First-principles data

With r2SCAN on HSE06 geometries, we obtain for interstitial H next to interstitial N in 4H-SiC in P63mc (4H polytype, charge +1, spin 1/2, about Cs symmetry, nucleus: C with 1 H at 1.09 Å, 1 N at 1.35 Å and 2 Si at 1.87 Å, 1.35 Å from the atom with the most spin) (remark: in a test radical the isotropic part was over 25% off the all-electron value) a ¹³C isotropic hyperfine parameter a_iso of 1.26 MHz and a b(¹³C) (where A∥ = a + 2b) of 20.1 MHz.